Calculated properties

Compound	Space group	Case	Functional	Remark	Result	experiment
intermetallic La₃YIn₄	P4/mmm	-	PBEsol+SOC	-	N(E) within ~0.2 eV of EF 0.556 states/eV per atom	-
GeBi₂Te₄	I4̄m2	-	rev-vdW-DF2	-	formation energy per atom -0.06 eV/atom	GeBi2Te4 (R-3m): formation enthalpy = -114 kJ/mol, or -0.169 eV/atom
K₂ZrCl₄Br₂	I4/m	-	SevenNet-0 (machine-learned potential)	-	formation energy per atom -1.92 eV/atom	-
In₅AlAs₄Sb₂	P3m1	-	r²SCAN	-	elastic modulus C44 23.72 GPa; νH 0.287; empirically estimated Vickers hardness 4.021 GPa; polycrystalline longitudinal sound velocity 4.086 km s⁻¹; transverse sound velocity vt of the polycrystalline aggregate 2.234 km s⁻¹; θD from the mean sound velocity 239.6 K	-
SnSi₆C₃Ge₄	Imm2	-	GGA-PBEsol	-	formation energy per atom 0.32 eV/atom	-
Ti3Co4Pt	R-3m	-	r²SCAN	-	formation energy per atom -0.36 eV/atom	-
Zr2V2C3N	R-3m	-	optB88-vdW	-	N(E) within ~0.2 eV of EF 0.390 states/eV per atom	-
C₆H₈O₄	P1	-	r2SCAN+D3(BJ)	doubtful	average electron effective mass 2.57 mₑ	-
MgAlInSiO₆	R3	-	r2SCAN+rVV10	-	average electron effective mass 0.38 mₑ	-
intermetallic SrCu	R3̄m	+1.5% biaxial strain in the (0001) plane, other dimensions held	SCAN+rVV10	-	N(E) within ~0.2 eV of EF 0.552 states/eV per atom; mean Fermi velocity ⟨vF⟩ 5.363 10⁵ m/s	-
ordered In₀.₅Ga₀.₅S	P3m1	-	MACE-MPA-0+D3(BJ) (machine-learned potential)	-	formation energy per atom -0.64 eV/atom	-
RbAuSe (rubidium gold selenide)	Cmcm	-	WC	-	calculated band-gap energy 1.67 eV	-
intermetallic VCo₅Ga₆	Immm	-	PET-OMat-S (machine-learned potential)	-	compression modulus 158 GPa	-
intermetallic Hf₆CrOsRu₄	Immm	-	HSE	doubtful	volume 17.0 Å³/atom	-
MgSnZn2O4	P2/m	-	HSE	-	calculated band-gap energy 1.04 eV	-
Au₂GeO₃	Imm2	-	r²SCAN	-	N(E) within ~0.2 eV of EF 0.077 states/eV per atom	-